Computed values

## Au2Ag3 (C2/m), neutral B interstitial, 30-atom cell
optB88-vdW results
D(E) averaged from about 0.4 eV below to about 0.4 eV above E_F: 0.280 states/eV per atom